Computed values

With r2SCAN+rVV10, we obtain for AlBNSb [No. 156] an energy of formation of 0.07 eV per atom.

With PET-OMat-S (machine-learned potential), we obtain for Ni8Sb2P [No. 12] a bulk modulus of 157 GPa.